[MACE-MPA-0 (machine-learned potential)] Cd2SSe (P-4m2, #115), (001) in-plane biaxial strain of -1.6%: strain energy E_s = 1.640 meV per atom, avg. in-plane stress (+ = tension) = -0.591 GPa
[PET-OMat-S (machine-learned potential)] purple plague (AuAl2) (Fm-3m, #225), +1.6% (110) biaxial strain, out-of-plane dimension fixed: strain energy E_s = 3.514 meV per atom, avg. in-plane stress (+ = tension) = 2.145 GPa
[MEAM (force field)] omega-titanium, (0001) in-plane biaxial strain of -1.5%: strain energy E_s = 6.175 meV per atom, avg. in-plane stress (+ = tension) = -3.797 GPa
[PBE] Zn2STe (R3m), +2.25% biaxial strain in the (0001) plane, other dimensions held: strain energy E_s = 10.11 meV per atom, avg. in-plane stress (+ = tension) = 2.738 GPa
[r2SCAN] fluorite-type PtGa2, (110) in-plane biaxial strain of -3% (remark: doubtful): strain energy E_s = 16.87 meV per atom
[optB86b-vdW] rutile germanium dioxide (P42/mnm, #136), (001) in-plane biaxial strain of +1%: strain energy E_s = 1.815 meV per atom, avg. in-plane stress (+ = tension) = 3.376 GPa
[non-SCC DFTB (tight binding)] β-cristobalite silica (I-42d, #122), (001) in-plane biaxial strain of +2.25%: strain energy E_s = 1.776 meV per atom, avg. in-plane stress (+ = tension) = 0.898 GPa
[SevenNet-l3i5 (machine-learned potential)] GaBP2 (P3m1, #156), +2% (0001) biaxial strain, out-of-plane dimension fixed: strain energy E_s = 7.554 meV per atom, avg. in-plane stress (+ = tension) = 3.580 GPa
[PBEsol] rutile SnO2 (P42/mnm), +4.5% biaxial strain in the (001) plane: strain energy E_s = 38.56 meV per atom, avg. in-plane stress (+ = tension) = 10.64 GPa
[PBEsol] Li3Sb (lithium antimonide) (Fm-3m, #225), ε = -2.25% along [111], all other strain components zero: strain energy E_s = 2.783 meV per atom, uniaxial tensile stress (negative in compression) = -2.422 GPa
[PBE] zinc-blende ZnSe (F-43m, #216), (111) in-plane biaxial strain of -1%: strain energy E_s = 1.806 meV per atom, avg. in-plane stress (+ = tension) = -1.211 GPa
[Tersoff (force field)] 3C-silicon carbide, uniaxial [110] strain of -0.8%: strain energy E_s = 0.931 meV per atom, uniaxial tensile stress (negative in compression) = -3.598 GPa
[TPSS] wurtzite aluminum nitride (P63mc, #186), uniaxial [11-20] strain of +0.75%: strain energy E_s = 0.561 meV per atom, uniaxial tensile stress (negative in compression) = 2.371 GPa
[PBEsol] cubic cadmium fluoride, (001) in-plane biaxial strain of +1.6%: strain energy E_s = 3.959 meV per atom, avg. in-plane stress (+ = tension) = 3.049 GPa
[GFN1-xTB (tight binding)] zinc-blende aluminum phosphide (F-43m, #216), (001) in-plane biaxial strain of +3%: strain energy E_s = 11.13 meV per atom, avg. in-plane stress (+ = tension) = 2.674 GPa
[GFN1-xTB (tight binding)] cubic boron arsenide, ε = -2.25% along [110], all other strain components zero: strain energy E_s = 7.443 meV per atom, uniaxial tensile stress (negative in compression) = -8.363 GPa